Calculated properties

Q: What does LC-ωPBE-D3(BJ)/SMD//B3LYP-D4 give for Si–O hydrolysis by H2O(l) in borosilicate glass modeled as the SiF3–OB(OH)2 cluster (3 additional explicit water molecules, pure water, associative mechanism) (remark: this method missed its lab check; the change with temperature is unreliable)?
A: The log10(k_Eyring/s⁻¹) per bond at 80 °C in pure water is 7.1 and the log10(k_Eyring/s⁻¹) per bond at 160 °C in pure water is 6.9.

Task: estimate the DFT-r2SCAN result for a Mn-for-Ga substitution (MnGa) in InGaZnO4 (P2/m) (ordered cation arrangement, net magnetization 2 μB (q = +2), 3 μB (q = +1)) (remark: one charge would lose its carrier to a band; this method missed its lab check).
Answer: (2+/1+) double donor level above the valence band -0.11 eV and (2+/1+) double donor level below the conduction band 1.90 eV

Q: What does DFT-r2SCAN give for a vacancy–H defect pair (V_As–H_i) in CuAu-type InGaAs2 (In and Ga in alternate (001) planes (the real alloy is mostly random), charge 0, Cs symmetry, local vibrational mode: the 3rd highest of 3, a bend or wag of H across its bond to Ga) (remark: the structure may be metastable in r2SCAN)?
A: The Δω_harm (H→D at the defect) is -136.2 cm^-1 and the H/D wavenumber ratio in the harmonic approximation on deuteration of the defect is 1.384.

Q: What does rev-vdW-DF2 give for solid Rh(C8H12)(C9H7) (C8H12 has SMILES CC1=C(C)C(C)=C1C, C9H7 has SMILES c1cc[c-]2cccc2c1) (molecular crystal, space group P21, 2 formula units per primitive cell, hypothetical packing copied from the Co analogue)?
A: The density ρ is 1.554 g cm⁻³, the lattice constant along the unique axis is 8.061 Å and the lowest non-acoustic phonon frequency at the Gamma point is 34 cm^-1.